Crystal & Method & d(Sb-H), centre to ligand [Å] & d(Sb-C), centre to ligand [Å] & Central Sb atomic charge from intrinsic atomic orbitals [e] & Bader charge of the central Sb atom [e] \\
\hline
gaseous SbH2(nPr) & PBE0-D3(BJ) & 1.713 & 2.167 & 0.40 & 0.98 \\